DFT results

Compound; Symmetry; System; Functional; Remark; E_form [eV per atom]; expt.
RuIrPtNi; Pmmm, No. 47; -; SevenNet-0 (machine-learned potential); -; 0.06; -
Pt4Ni4GeSi7; Pm; -; SevenNet-0 (machine-learned potential); -; -0.58; -
Hf2S3Se; Cm, No. 8; -; rev-vdW-DF2; doubtful: it includes the strain energy of another functional's geometry; -1.50; -
HfSiO4; C2, No. 5; -; GGA-PBE; -; -2.96; HfSiO4 (hafnon (zircon structure), I41/amd): formation enthalpy = -2050.6 kJ/mol (298 K, drop solution calorimetry)
BiSb; R3m; -; PBE+D3; -; -0.01; -
Cd2Pb2S3Se; P3m1; -; MACE-MPA-0 (machine-learned potential); -; -0.50; -
Sn3N4; I-43d, No. 220; -; PET-MAD-S 1.6+D3(BJ) (machine-learned potential); -; 0.15; -
Mg3S2Se; P3m1, No. 156; -; PET-MAD-S 1.6 (machine-learned potential); -; -1.60; -
Ba3Fe2O5Se; P4/mmm; -; GGA-PBE; doubtful: it includes the strain energy of another functional's geometry; -1.94; -
MoSeTe; P-6m2; -; MS2; doubtful: it includes the strain energy of another functional's geometry; -0.48; -
Mo2SSe2Te; P3m1, No. 156; -; r²SCAN; doubtful: it includes the strain energy of another functional's geometry; -0.64; -
Sc2Ge2O5; P-3m1; -; vdW-DF-cx; doubtful: it includes the strain energy of another functional's geometry; -2.39; -
BaLaBiI8; C2, No. 5; -; LDA; doubtful: it includes the strain energy of another functional's geometry; -1.50; -
Zr2Si3C5; P3m1; -; PET-OMat-S (machine-learned potential); -; -0.07; -
TiTaCu2; Fm-3m, No. 225; -; MACE-MPA-0 (machine-learned potential); -; 0.08; -
AuSbP2O7; C2; -; LDA; doubtful: it includes the strain energy of another functional's geometry; -1.78; -
TiVMoSi6; P2, No. 3; -; LDA; doubtful: it includes the strain energy of another functional's geometry; -0.59; -
WSeTe; -; 2D form; MS2; doubtful: it includes the strain energy of another functional's geometry; -0.24; -
TaV2CN2; Amm2, No. 38; -; MACE-MPA-0 (machine-learned potential); -; -0.71; -
NiCo2B; Pnma, No. 62; -; MACE-MPA-0 (machine-learned potential); -; -0.19; -
K2TaNbO6; P4mm; -; r²SCAN; -; -2.85; -
Fe2CoNi2; I4mm, No. 107; -; GGA-PBEsol; -; 0.06; -
Ru4GeSi; P-6m2; -; GGA-PBEsol; -; -0.05; -
Gd2Mn2O5; Pbam, No. 55; -; PBE+U; -; -2.88; -